Nb3B4 (space group Immm), (001) single crystal, transport along [100], fully diffuse surface scattering (p = 0); r2SCAN + a Boltzmann size-effect model (remark: not checked against measurements; its bulk resistivity comes from a calculation that missed its lab check); thin-film resistivity at 295 K (5 nm thick) 13.6 μΩ cm; thin-film resistivity at 295 K (10 nm thick) 10.9 μΩ cm; thin-film resistivity at 295 K (20 nm thick) 9.34 μΩ cm
TiRuP (space group P-62m), averaged over orientations, single crystal with fully diffuse surfaces; RPBE + a Boltzmann size-effect model (remark: not checked against measurements; its bulk resistivity comes from a calculation that missed its lab check; the phonons aren't converged; the lattice has imaginary phonons at 295 K in one or more functionals; the mean free path is too short for Boltzmann transport to be reliable); thin-film resistivity at 295 K (5 nm thick) 622 μΩ cm; thin-film resistivity at 295 K (10 nm thick) 610 μΩ cm; thin-film resistivity at 295 K (20 nm thick) 605 μΩ cm; thin-film resistivity at 295 K (50 nm thick) 601 μΩ cm
Pd2In (space group Pnma), averaged over orientations, single crystal with fully diffuse surfaces; RPBE + a Boltzmann size-effect model (remark: not checked against measurements; its bulk resistivity comes from a calculation that missed its lab check); thin-film resistivity at 295 K (5 nm thick) 33.2 μΩ cm; thin-film resistivity at 295 K (10 nm thick) 25.0 μΩ cm; thin-film resistivity at 295 K (20 nm thick) 20.5 μΩ cm; thin-film resistivity at 295 K (50 nm thick) 17.8 μΩ cm
HfAu3 (space group Pmmn), (110) top surface, current along [001], single crystal, fully diffuse surfaces, setting with a < b; r2SCAN + a Boltzmann size-effect model (remark: not checked against measurements; its bulk resistivity comes from a calculation that missed its lab check); thin-film resistivity at 295 K (5 nm thick) 54.9 μΩ cm; thin-film resistivity at 295 K (10 nm thick) 44.6 μΩ cm; thin-film resistivity at 295 K (20 nm thick) 39.3 μΩ cm
Ta3B4 (space group Immm), (011) top surface, current in that plane and perpendicular to [100], single crystal with fully diffuse surfaces; r2SCAN + a Boltzmann size-effect model (remark: not checked against measurements; its bulk resistivity comes from a calculation that missed its lab check); thin-film resistivity at 295 K (5 nm thick) 23.4 μΩ cm; thin-film resistivity at 295 K (10 nm thick) 17.4 μΩ cm; thin-film resistivity at 295 K (20 nm thick) 14.2 μΩ cm
Lu2Ni2Al (space group Immm), averaged over orientations, single crystal with fully diffuse surfaces; RPBE + a Boltzmann size-effect model (remark: not checked against measurements; its bulk resistivity comes from a calculation that missed its lab check); thin-film resistivity at 295 K (5 nm thick) 44.5 μΩ cm; thin-film resistivity at 295 K (10 nm thick) 35.7 μΩ cm; thin-film resistivity at 295 K (20 nm thick) 31.2 μΩ cm; thin-film resistivity at 295 K (50 nm thick) 28.6 μΩ cm
YCoSi2 (space group Cmcm), (011) single crystal, transport along [100], fully diffuse surface scattering (p = 0); r2SCAN + a Boltzmann size-effect model (remark: not checked against measurements; its bulk resistivity comes from a calculation that missed its lab check); thin-film resistivity at 295 K (5 nm thick) 34.5 μΩ cm; thin-film resistivity at 295 K (10 nm thick) 27.1 μΩ cm; thin-film resistivity at 295 K (20 nm thick) 23.4 μΩ cm